First-principles data

tetragonal Hf₂Ni₂AlSb(101) surface [No. 122], treated as non-magnetic; r2SCAN meta-GGA; valence band maximum below the vacuum level: 4.0 eV
triclinic Gd₈RhTa₇O₃₂ [No. 1]; r2SCAN meta-GGA; K0: 134 GPa
hexagonal Sc₃GeN₂ [No. 194], V_N⁰; r2SCAN meta-GGA; total magnetic moment change ΔM upon vacancy formation: 0.00 μB
tetragonal ScTa₄C₄ [No. 87]; r2SCAN meta-GGA; heat of formation: -0.8 eV atom⁻¹
rhombohedral CaMn(BO₃)₂ [No. 167]; r2SCAN meta-GGA; heat of formation: -2.6 eV atom⁻¹
tetragonal Gd₃LuPa₄O₁₆ [No. 115]; r2SCAN meta-GGA (remark: the magnetic order is undecided); total magnetic moment per atom: 0.3 μB/atom
CdZn3As4O14 [P21]; r2SCAN meta-GGA; volume: 13 Å3/atom
rhombohedral Pb₃Ir₂Te₃(3-1-24) surface [No. 148]; r2SCAN+rVV10; surface energy per unit area: 1.0 J m⁻²
orthorhombic CaCdFeAlO₅ [No. 19]; r2SCAN meta-GGA; heat of formation: -2.4 eV atom⁻¹
SrRh3O6 [C2/m]; r2SCAN meta-GGA (remark: the magnetic order is undecided); total magnetic moment per atom: 0.1 μB/atom
W8O23(O2) [P1]; r2SCAN meta-GGA; crystallographic density Dx: 7.22 g cm⁻³; energy above the convex hull of competing phases: 52 meV per atom; energy of cohesion: 6.28 eV atom⁻¹
rhombohedral LiNiAlI₆ [No. 146]; r2SCAN meta-GGA (remark: the magnetic order is undecided); total magnetic moment per atom: 0.2 μB/atom